Calculated properties

At the DFT (r2SCAN) level, silver erbium sulfide (AgErS2) (R-3m) shows a calculated energy band gap of 0.69 eV.
According to DD-r2SCANH, ordered Mg0.5Cd0.5O (R3m) has a calculated energy band gap of 2.77 eV.
At the DFT (r2SCAN) level, ZnCdSn2P2As2 (C2) (+2% uniaxial strain along [001]) shows a calculated energy band gap of 0.46 eV.
At the hybrid DFT (HSE06) level, beryllium cadmium selenide (BeCd3Se4) (I-42m) shows a calculated energy band gap of 2.02 eV.